Q: What does RPBE//rev-vdW-DF2 give for H(ads) on Rh(111) with 1.9 C5H4Et(ads) per nm² already present (1.57 nm² cell) (remark: the same calculation in rev-vdW-DF2 missed its lab check on clean surfaces; the clean surface's cell may differ in width)?
A: The change in adsorbate binding energy from the clean surface (positive = weakened, negative = strengthened) is 0.06 eV.